Computed values

At the B3LYP-D4/C-PCM with 12 explicit outer waters level, [Sb(C3H2O4)(OH)(H2O)2] dissolved in water (square pyramidal, singlet, ligand bound by 2 carboxyl O; ligand, in any protonation state: malonate) shows a mean length of the Sb–O bonds to the ligand's carboxyl donors of 2.154 Å, a Sb–O(H) bond length (avg.) of 2.005 Å, an average antimony–water bond length of 2.572 Å, a number of H-bonds donated to outer-shell waters of 4 and a number of HOH···solute hydrogen bonds from the outer waters of 5.